CoSi (space group P213), antisite disorder, long-range order parameter 0.90, where 1 is ordered and 0 random, begun with parallel moments, atoms at rest, averaged over directions by r2SCAN + Kubo-Greenwood on PBEsol geometries (remark: not checked against measurements; unreliable and perhaps mostly an artifact, as the method gives even the perfect crystal a sizable resistivity; the host has few or slow carriers, so it may be off severalfold; this functional tends to overestimate metals' moments) => residual resistivity of one spin channel alone (spin parallel to the starting moments) 700 μΩ cm, residual resistivity of one spin channel alone (spin antiparallel to the starting moments) 800 μΩ cm
Co$_{2}$Si (space group Pnma), Si randomly substituted for Co, defect site fraction 3.1/100 overall, 5% on Co sites, FM initial guess, static ions, mean over x, y and z by r2SCAN + Kubo-Greenwood on PBEsol geometries (remark: the extrapolation to zero broadening is over 20% unsure; may be somewhat high, as the method gives the perfect crystal a resistivity too; unreliable and perhaps mostly an artifact, as the method gives even the perfect crystal a sizable resistivity; the host has few or slow carriers, so it may be off severalfold; any ferromagnetism of this host is weak, and may not be real; this functional tends to overestimate metals' moments) => residual resistivity of one spin channel alone (spin parallel to the starting moments) 150 μΩ cm, residual resistivity of one spin channel alone (spin antiparallel to the starting moments) 440 μΩ cm